Simulation summary

Formula, Case, Functional, Remark, Result
Ca on Ga's site with added H near the interface of Al2O3 on GaN(0001), "in the GaN, 3.3 Å away from interface 1 with Al2O3, gallium face (0001)", DFT-r2SCAN, one site in one model; its depth differs with its charge; not checked against measurements, "passivation energy referenced to molecular H2 (negative = exothermic, E_F at mid-gap of GaN) -0.67 eV"
C on O's site with added H near the interface of amorphous Al2O3 on amorphous In3GaZn2O8, 2.3 Å into the amorphous In3GaZn2O8 from interface 1, HISS, one site in one model; includes a wider rearrangement of the stack; an unsure charge correction; the passivant doesn't stay bonded at the defect; its depth differs with its charge; not checked against measurements, "passivation reaction energy referenced to H2 molecules, with the Fermi level at mid-gap of amorphous In3GaZn2O8 (negative = exothermic) -1.95 eV"
an O vacancy with added H near the interface of Al2O3 on 4H-SiC(0001), "0.8 Å into the amorphous Al2O3 from interface 1, the Si face, (0001), of 4H-SiC against Al2O3", HISS, one site in one model; includes a wider rearrangement of the stack; not checked against measurements, "passivation reaction energy referenced to H2 molecules, with the Fermi level at midgap of 4H-SiC (negative = exothermic) -1.24 eV"
Cu on Ga's site with added H near the interface of amorphous HfO2 on amorphous InGaZnO4, 3.1 Å into the amorphous InGaZnO4 from interface 1, HISS, one site in one model; not checked against measurements, "passivation reaction energy referenced to H2 molecules, with the Fermi level at mid-gap of amorphous InGaZnO4 (negative = exothermic) -2.96 eV"
B on Si's site with added H near the interface of nitrided SiO2 on 4H-SiC(11-20), "1.9 Å deep in the 4H-SiC, measured from interface 1", DFT-HSE06, one site in one model; not checked against measurements, "passivation reaction energy referenced to H2 molecules, with the Fermi level at midgap of 4H-SiC (negative = exothermic) -0.96 eV"
O-vacancy–H complex near the SiO2/Si0.75Ge0.25(110) interface (Si0.75Ge0.25 strained to Si), "0.3 Å deep in a-SiO2, measured from interface 1", DFT-HSE06, one site in one model; not checked against measurements, "passivation energy referenced to molecular H2 (negative = exothermic, E_F at mid-gap of Si0.75Ge0.25) 0.81 eV"
"W replacing Ga, plus added H, near the interface of an amorphous SiO2 layer on amorphous InGaZnO4", "0.3 Å deep in a-InGaZnO4, measured from interface 1", DFT-r2SCAN, one site in one model; the passivant doesn't stay bonded at the defect; an unsure charge correction; its depth differs with its charge; not checked against measurements, "passivation reaction energy referenced to H2 molecules, with the Fermi level at mid-gap of amorphous InGaZnO4 (negative = exothermic) -1.56 eV"
N dangling bond plus added H (two Si back-bonds) near the Si3N4/GaN polar-face interfaces, "a-Si3N4/GaN(0001) Ga-face, interface 1, 5.4 Å into the a-Si3N4", DFT-HSE06, one site in one model; a lower structure may be missing; not checked against measurements, "passivation energy referenced to molecular H2 (negative = exothermic, E_F at mid-gap of GaN) -2.50 eV"
N on Si's site with added H near the interface of Si3N4 on Si(001), 2.1 Å into the Si from interface 1, HISS, one site in one model; includes a wider rearrangement of the stack; not checked against measurements, "passivation reaction energy ΔE_r (products minus reactants, H2 molecules as the atom reservoir, E_F at mid-gap of Si) -1.42 eV"
V_O–2H complex near the Al2O3/As-terminated In0.5Ga0.5As(001) interface, "1.0 Å from the upper As-terminated (001) face of In0.5Ga0.5As, interface 1, into amorphous Al2O3", DFT-r2SCAN, one site in one model; includes a wider rearrangement of the stack; not checked against measurements, "passivation energy referenced to molecular H2 (negative = exothermic, E_F at mid-gap of In0.5Ga0.5As) 0.12 eV"
a Ga vacancy with added 3 H near the interface of SiO2 on the polar faces of GaN, "3.3 Å into the GaN from interface 1, the Ga face, (0001), of GaN against SiO2", HISS, one site in one model; not checked against measurements, "passivation energy referenced to molecular H2 (negative = exothermic, E_F at mid-gap of GaN) -6.85 eV"